| Crystal | Symmetry | Case | Functional | Remark | Result | lab value |
|---|---|---|---|---|---|---|
| ordered Sn0.25Si1.25Ge0.5C | Pm, No. 6 | neutral silicon vacancy (site 2 of 5), supercell of 24 atoms | HISS+SOC | doubtful | density of states within about 0.4 eV of the Fermi level 0.089 states/eV per atom | - |
| Ni2Co3Fe2 | - | (100) thin film, slab thickness of about 8 Å, indexed in the ordered cell, Fe atoms nearest the surface replaced with Mn | N12 | - | net moment 1.75 μB/atom | - |
| InAuPt2La3Mg2 | Amm2, No. 38 | - | r²SCAN+SOC | - | calculated band gap 0.00 eV | - |
| ordered Sn0.5Ge0.5Sb2Te4 | - | tellurium-site arsenic (site 1 of 4) in a sheet, 1 of 16 replaced | r²SCAN | doubtful | work function 5.02 eV | - |
| Al5CoRu4 | P4/mmm, No. 123 | (110) surface, 8.3 Å thick | HSE12 | - | calculated band gap 0.00 eV | - |
| AlGa2P2Sb | Cm, No. 8 | (010) surface, 4.0 Å thick | MACE-MPA-0+D3(BJ) (machine-learned potential) | - | surface energy 0.78 J/m2 | - |
| Ni2BaSi | P6_3/mmc, No. 194 | - | HSE | - | density of states within about 0.4 eV of the Fermi level 0.504 states/eV per atom | - |
| Pt2Sn2MoWS12 | C2 | - | r²SCAN+rVV10 | - | density 5.646 g/cm³; mean distance to the nearest neighbour 2.423 Å; lattice constant a 12.82 Å; lattice constant b 10.85 Å; lattice constant c 6.262 Å; β of the conventional cell 119.2 ° | - |
| Hf2FePtSb2 | I-42d | - | GGA-PBEsol | - | bulk modulus 154 GPa | - |
| Ag2SrGeS4 | I222, No. 23 | (001) surface, 7.6 Å thick | mBEEF | doubtful: it includes the strain energy of another functional's geometry | surface energy 0.25 J/m2 | - |
| ordered Al0.75In0.25S | Pm, No. 6 | - | GGA-PBEsol | - | density 3.200 g/cm³; mean distance to the nearest neighbour 2.335 Å; lattice constant a 4.579 Å; lattice constant b 3.681 Å; lattice constant c 9.975 Å; β of the conventional cell 90.74 ° | - |
| GaIn2P2Sb | Cm, No. 8 | (010) surface, 8.4 Å thick | optB88-vdW | - | calculated smallest direct gap 1.155 eV | - |
| AlTiSiN | P63mc | (11-20) surface, 7.1 Å film | HSE | doubtful: the cells may differ in a second way, such as a distortion that only some of them made, so their differences needn't come from the stated change | density of states within about 0.2 eV of the Fermi level 0.218 states/eV per atom | - |
| NbSiSe | P4/nmm, No. 129 | silicon-site arsenic, 1 of 8 replaced | r²SCAN+D3(BJ)-ATM | - | substitution energy 0.74 eV | - |
| Ba8Bi5Se | I-4 | neutral Bi vacancy (site 2 of 2), 28-atom cell | GGA-PBEsol | - | density of states within about 0.4 eV of the Fermi level 0.142 states/eV per atom | - |
| CuAu4 | I4/mmm, No. 139 | gold-site indium (next to 8 Au and 4 Cu), 1 of 20 replaced | r²SCAN+SOC | doubtful: the k-mesh, or the interpolation on it, may be too coarse | density of states within about 0.4 eV of the Fermi level 0.279 states/eV per atom | - |
| Ag5Au3 | I-4m2, No. 119 | - | EAM (force field) | - | volume 16.8 Å³/atom | - |
| hcp Sn | P63/mmc | (11-20) surface, 11.8 Å film | rVV10 | - | work function 4.24 eV | Sn (γ): work function = 4.38 eV (outgassed surface, photoelectric threshold) |
| TaLaN2O | Pbcm, No. 57 | (010) surface, 11.2 Å thick | GGA-PBEsol | - | ionization energy 5.25 eV | - |
| lithium hexafluorostannate | P4_2/mnm, No. 136 | (001) surface, 18.4 Å thick | GGA-PBEsol | - | electron affinity 3.47 eV | - |
| hexagonal MnFeP | P-62m | neutral P vacancy (next to 3 Fe and 6 Mn), 27-atom cell | rMS-RPBEl | - | density of states within about 0.4 eV of the Fermi level 0.317 states/eV per atom; spin polarisation near the Fermi level -21.60 %; net spin moment of the cell 41.95 μB; largest spin moment on one atom 3.272 μB | - |
| Pd3Te2 | - | (010) thin film, ≈11 Å thick, Te → S substitution at the outermost Te sites | HSE03 | - | work function 5.11 eV | - |
| HgBa2O2Br2 | C2/m, No. 12 | (010) surface, 10.6 Å thick | r²SCAN+D4 | doubtful: it includes the strain energy of another functional's geometry | surface energy 0.55 J/m2 | - |
| lead dioxide | Pnma, No. 62 | lead-site tantalum, 1 of 8 replaced | vdW-DF-cx | - | density of states within about 0.4 eV of the Fermi level 0.093 states/eV per atom | - |
| Pt3Al | P4/mbm | Ta substituting for Pt (site 3 of 3), 1 in 24 | PET-OMAD-S (machine-learned potential) | doubtful: a label or description may not fit the structure that was computed | substitution energy -0.92 eV | - |
| AlFe4VSi2 | R-3m, No. 166 | (11-20) surface, 9.8 Å thick | r²SCAN | - | work function 4.85 eV | - |
| IrIn2O6 | Pnnm | (001) surface, 13.1 Å film | GGA-PBEsol | - | work function 4.90 eV | - |
| ordered Hf0.5Ti0.5N | I4_1/amd, No. 141 | neutral nitrogen vacancy, 32-atom supercell, referenced to the pure elements | GGA-PBEsol | - | defect formation energy 3.36 eV | - |
| ScAsTe | P4/nmm, No. 129 | arsenic-site germanium, 1 of 8 replaced | r²SCAN+SOC | - | density of states within about 0.4 eV of the Fermi level 0.300 states/eV per atom | - |
| In4RhIr3 | I4/mmm, No. 139 | - | MACE-MPA-0 (machine-learned potential) | doubtful: the cell is unstable against strain in DFT | shear modulus (Hill average) 40.49 GPa; Young's modulus (Hill average) 112.5 GPa; elastic constant C11 255.0 GPa; elastic constant C12 90.08 GPa; elastic constant C13 160.5 GPa; elastic constant C33 185.9 GPa | - |
| ordered In0.375Ga0.625Se0.5S0.5 | P1, No. 1 | sulfur-site antimony (site 2 of 4), 1 of 8 replaced | r²SCAN+D3(BJ) | - | substitution energy 2.43 eV | - |
| Al2Rh2Sr | P4/nmm, No. 129 | (100) surface, 8.6 Å thick | r²SCAN | - | work function 3.66 eV | - |